Calculated properties

| Formula | Space group | Case | Functional | Remark | Theoretical energy band gap [eV] | lab value |
|---|---|---|---|---|---|---|
| Ta2WGe2 | P4/mbm, tetragonal | (001)-plane biaxial strain: -1.5% | DFT-LDA | - | 0.00 | - |
| Sr2TaNbN2O4 | I4, tetragonal | - | HSE12s | - | 2.98 | - |
| RbPrCdSe3 | Cmcm, orthorhombic | - | HSE | doubtful | 2.95 | - |
| CdPbAs2 | Amm2, orthorhombic | - | HSE | - | 0.00 | - |
| hexagonal Y2O3 | P-3m1, trigonal | under uniaxial strain of -2.4% in the [1-100] direction | HSE | - | 5.79 | unstrained Y2O3 (cubic, Ia-3): band gap 5.6 eV |
| CoGeO3 | R32, rhombohedral | - | r²SCAN | - | 0.79 | - |
| LiSeO4 | P-1 | - | N12-SX | - | 5.29 | - |
| MnN | I4/mmm, tetragonal | (001)-plane biaxial strain: +2% | HSE12 | - | 0.00 | - |
| Si4CN3 | Cmmm | - | revTPSS | - | 0.00 | - |
| CaTeF6 | Immm, orthorhombic | fixed SrTeF6 cell | SCAN+rVV10 | - | 4.71 | - |
| KCN | Cc, monoclinic | at a pressure of 0.5 GPa | HSE | - | 6.97 | - |
| Ti3Mo2C2N3 | R3m | - | rSCAN | - | 0.00 | - |
| TlCaSbCl6 | P312, trigonal | fixed CsCaSbCl6 cell | B3PW91 | - | 4.51 | - |
| FeCl2F6 | R-3, rhombohedral | at a pressure of 3 GPa | SCAN+rVV10 | - | 0.00 | - |
| Al3NbW2Ag2 | Pmm2 | at 3 GPa | HSE12 | - | 0.00 | - |
| La3AsS3 | P2_1/m, monoclinic | - | SCAN0 | - | 1.70 | - |
| Sc5CuSe6S2 | R3m | -0.5% biaxial strain in the (0001) plane | HSE | - | 1.97 | - |
| CrIr3Ru2 | Amm2, orthorhombic | under uniaxial strain of -1.5% in the [010] direction | vdW-DF3-opt1 | - | 0.00 | - |
| CoPtAl2 | P2_1, monoclinic | under uniaxial strain of +1.5% in the [100] direction | PBEsol+DMFT | - | 0.00 | - |
| AlB2-type ZrB2 | - | under uniaxial strain of -1% in the [1-100] direction | HSEsol | - | 0.00 | - |
| Ta3CrAl2C2 | P3m1, trigonal | (0001)-plane biaxial strain: +1% | HISS | - | 0.00 | - |
| WAl2 | P6_422, hexagonal | - | HSE | - | 0.00 | - |
| C16H28CuN2O2 | C2/c, monoclinic | -2.25% (100) biaxial strain, out-of-plane dimension fixed | rVV10 | - | 0.71 | - |
| CaMgZn2Se4 | Amm2, orthorhombic | - | GLLB-SC | - | 3.19 | - |